Within the study of a defect (r²SCAN+rVV10, against HSE06's band edges), Cd<sub>i</sub> in beta-indium monoselenide is found to have a ΔH<sub>f</sub> of the defect at E<sub>F</sub> = E<sub>VBM</sub> + E<sub>g</sub>/2 in its most favorable growth limit of 0.76 eV and an interstitial E<sub>f</sub> at E<sub>F</sub> = E<sub>g</sub>/2 (elemental chemical potential) of 0.61 eV. Zn<sub>i</sub> in Sr<sub>2</sub>Zr<sub>7</sub>O<sub>16</sub> (R-3, #148) was studied in the study of a defect (r²SCAN, against HSE06's band edges), where its ΔH<sub>f</sub> of the defect at E<sub>F</sub> = E<sub>VBM</sub> + E<sub>g</sub>/2 in its most favorable growth limit equals 1.58 eV and its interstitial E<sub>f</sub> at E<sub>F</sub> = E<sub>g</sub>/2 (elemental chemical potential) equals 1.58 eV. Cu<sub>Mg</sub> in post-perovskite magnesium metagermanate (Cmcm, #63) was studied in the study of a defect (r²SCAN, against HSE06's band edges), where its ΔH<sub>f</sub> of the defect at E<sub>F</sub> = E<sub>VBM</sub> + E<sub>g</sub>/2 in its most favorable growth limit equals 0.48 eV. Within the study of a defect (r²SCAN, against HSE06's band edges), interstitial Fe in InAlO3 (P63/mmc) is found to have a ΔH<sub>f</sub> of the defect at E<sub>F</sub> = E<sub>VBM</sub> + E<sub>g</sub>/2 in its most favorable growth limit of 3.04 eV and an interstitial E<sub>f</sub> at E<sub>F</sub> = E<sub>g</sub>/2 (elemental chemical potential) of 3.04 eV. Within the study of a defect (r²SCAN, against HSE06's band edges), interstitial Li in Cu2HgSnTe4 (I-42m) is found to have a ΔH<sub>f</sub> of the defect at E<sub>F</sub> = E<sub>VBM</sub> + E<sub>g</sub>/2 in its most favorable growth limit of 0.49 eV and an interstitial E<sub>f</sub> at E<sub>F</sub> = E<sub>g</sub>/2 (elemental chemical potential) of -1.16 eV. Within the study of a defect (r²SCAN, against HSE06's band edges), Ag<sub>Mg</sub> in ilmenite-type magnesium metastannate (R-3, #148) is found to have a ΔH<sub>f</sub> of the defect at E<sub>F</sub> = E<sub>VBM</sub> + E<sub>g</sub>/2 in its most favorable growth limit of 2.03 eV. Within the study of a defect (r²SCAN, against HSE06's band edges), V<sub>Al</sub> in AgHg<sub>2</sub>AlS<sub>4</sub> (I-42m, #121) is found to have a ΔH<sub>f</sub> of the defect at E<sub>F</sub> = E<sub>VBM</sub> + E<sub>g</sub>/2 in its most favorable growth limit of 1.72 eV. Interstitial Co in galena (PbS) (Fm-3m) was studied in the study of a defect (r²SCAN+rVV10, against HSE06's band edges), where its ΔH<sub>f</sub> of the defect at E<sub>F</sub> = E<sub>VBM</sub> + E<sub>g</sub>/2 in its most favorable growth limit equals 1.48 eV and its interstitial E<sub>f</sub> at E<sub>F</sub> = E<sub>g</sub>/2 (elemental chemical potential) equals 1.48 eV. Within the study of a defect (r²SCAN, against HSE06's band edges), V<sub>S</sub> in IrSbS (Pca2<sub>1</sub>, #29) is found to have a ΔH<sub>f</sub> of the defect at E<sub>F</sub> = E<sub>VBM</sub> + E<sub>g</sub>/2 in its most favorable growth limit of 2.60 eV. Ni<sub>i</sub> in ordered CdSnSb<sub>0.5</sub>As<sub>1.5</sub> (C2, #5) was studied in the study of a defect (r²SCAN+rVV10, against HSE06's band edges), where its ΔH<sub>f</sub> of the defect at E<sub>F</sub> = E<sub>VBM</sub> + E<sub>g</sub>/2 in its most favorable growth limit equals 1.70 eV and its interstitial E<sub>f</sub> at E<sub>F</sub> = E<sub>g</sub>/2 (elemental chemical potential) equals 1.17 eV. Si<sub>P</sub> in indium(III) phosphide (InP) was studied in the study of a defect (r²SCAN+rVV10, against HSE06's band edges), where its ΔH<sub>f</sub> of the defect at E<sub>F</sub> = E<sub>VBM</sub> + E<sub>g</sub>/2 in its most favorable growth limit equals 1.07 eV. Within the study of a defect (r²SCAN+rVV10, against HSE06's band edges), As<sub>i</sub> in AgIn<sub>3</sub>Sb<sub>2</sub>Te<sub>2</sub> (P-4m2, #115) is found to have a ΔH<sub>f</sub> of the defect at E<sub>F</sub> = E<sub>VBM</sub> + E<sub>g</sub>/2 in its most favorable growth limit of 3.34 eV and an interstitial E<sub>f</sub> at E<sub>F</sub> = E<sub>g</sub>/2 (elemental chemical potential) of 3.02 eV. Ru<sub>Ta</sub> in LiTa<sub>3</sub>O<sub>8</sub> (P2<sub>1</sub>/c, #14) was studied in the study of a defect (r²SCAN, against HSE06's band edges), where its ΔH<sub>f</sub> of the defect at E<sub>F</sub> = E<sub>VBM</sub> + E<sub>g</sub>/2 in its most favorable growth limit equals 1.00 eV. Ge<sub>As</sub> in indium(III) arsenide (InAs) was studied in the study of a defect (r²SCAN+rVV10, against HSE06's band edges), where its ΔH<sub>f</sub> of the defect at E<sub>F</sub> = E<sub>VBM</sub> + E<sub>g</sub>/2 in its most favorable growth limit equals 0.81 eV. Within the study of a defect (r²SCAN+rVV10, against HSE06's band edges), O<sub>i</sub> in ordered CdTe<sub>0.2</sub>Se<sub>0.8</sub> (P3m1, #156) is found to have a ΔH<sub>f</sub> of the defect at E<sub>F</sub> = E<sub>VBM</sub> + E<sub>g</sub>/2 in its most favorable growth limit of 1.53 eV and an interstitial E<sub>f</sub> at E<sub>F</sub> = E<sub>g</sub>/2 (elemental chemical potential) of -0.28 eV. Ag on Hg's site in HgCd4S5 (R3m) was studied in the study of a defect (r²SCAN, against HSE06's band edges), where its ΔH<sub>f</sub> of the defect at E<sub>F</sub> = E<sub>VBM</sub> + E<sub>g</sub>/2 in its most favorable growth limit equals 0.57 eV.